Computed values

## a free-standing (111) film of 2 cation layers cut from polar orthorhombic (Pca21) HfO2, polar axis c, with 4 H2O taken up on each face per 45 Å² cell
one-shot HSE06 on r²SCAN+rVV10 orbitals and geometries results
remark: not checked against measurements; includes the effect of the field from its faces' net charge
slab energy in excess of the bulk crystal and free H2O at 0 K, divided by the total area of both surfaces: -0.181 J/m^2
ΔE vs. bulk m-phase (P21/c) and free H2O at 0 K: -55.1 meV per cation

## free-standing (111) slab of polar orthorhombic (Pca21) Hf0.5Zr0.5O2 with 5 cation layers, polar axis along c, alternating Hf and Zr planes, 4 HF adsorbed per 45 Å² surface cell on each side
one-shot HSE06 on r²SCAN+rVV10 orbitals and geometries results
remark: not checked against measurements; includes the effect of the field from its faces' net charge
slab energy in excess of the bulk crystal and free HF at 0 K, divided by the total area of both surfaces: -0.761 J/m^2
ΔE vs. bulk m-phase (P21/c) and free HF at 0 K: -149.5 meV per cation
[E(slab + n HF) − E(bare slab) − n E(HF)]/n: -1.456 eV

## slab model of the orthorhombic Pbcn ZrO2 (001) surface (free-standing, 4 cation layers), pristine surface, indexed using lattice parameters 5.0, 5.6 and 5.2 Å
LDA on r²SCAN+rVV10 geometries results
remark: not checked against measurements; the Pbcn crystal isn't quite a minimum; the film left that phase as it relaxed, and what it became depends on the search
slab energy in excess of the bulk crystal divided by the total area of both surfaces: 1.579 J/m^2
energy measured from that of the bulk P21/c monoclinic structure: 893.9 meV per cation
magnitude of the vacuum-level step across the film: 0.00 eV

## isolated slab of 4 cation layers cleaved from bulk α-Al2O3 (corundum, R-3c) along the (10-10) plane, pristine surface, indexed using lattice parameters 4.8, 4.8 and 13.0 Å
r²SCAN on r²SCAN+rVV10 geometries results
remark: not checked against measurements; the film left that phase as it relaxed, and what it became depends on the search
slab energy in excess of the bulk crystal divided by the total area of both surfaces: 1.761 J/m^2
energy relative to the bulk α (corundum, R-3c) phase: 845.8 meV per cation
magnitude of the vacuum-level step across the film: 0.00 eV